formula	space group	system	functional	result
GeO2	Pnma	In_Ge defect, 1 in 8	PET-OMat-S (machine-learned potential)	substitution energy 2.53 eV
Zr4Ta2Si3C2	C2	-	DFT-r2SCAN	formation energy -0.44 eV per atom
nickel niobium oxide (NiNbO4)	C2/m	(100) facet, 11.4 Å film	DFT-HSE06	average DOS within approximately ±0.2 eV of the Fermi level 0.081 states/eV per atom; spin polarization around the Fermi energy 99.36 %; maximum local spin moment 1.468 μB
Ca2MgWN4	Pmn21	-	DFT-HSE06	theoretical band-gap energy 3.71 eV